Simulation summary

Within HSE06 ΔSCF, a Hf atom (bonded to 5 O at 2.03 to 2.31 Å; 2.1 Å from the defect's centre; 2.8 Å into the amorphous HfO2 from the interface) at an O vacancy (charge -1; spin moment 1 μB; 1.7 Å into the amorphous HfO2 from the interface) in a stack of amorphous Al<sub>2</sub>O<sub>3</sub> with an amorphous HfO<sub>2</sub> overlayer (remark: atoms' shifts narrowly missed their lab check; one small model of the interface; the mean of any spin-split line; includes a wider rearrangement of the stack; the frozen core made Hf's shifts 21% too large in test molecules) is found to have a Hf 4f chemical shift from the average binding energy in the bulk-like region of the amorphous HfO<sub>2</sub> in the absence of the defect of -1.25 eV.

An O atom (bonded to 3 Ga; 3.35 Å from the defect) at an O vacancy holding one H (charge -1; as H on metal; the missing O was bonded to 3 Ga; nearest metals Ga at 1.7 Å, Ga at 1.8 Å, Ga at 2.5 Å, Ga at 3.0 Å and Ga at 3.7 Å) in Ga<sub>2</sub>O<sub>3</sub> with an amorphous structure was studied in HSE06 on r²SCAN geometries (remark: such values missed their lab check; a learned potential made the glass; metals trap two of the electrons, and in HSE06 such forms are almost never as stable as charge +1), where its ¹⁷O C_Q equals 5.98 MHz.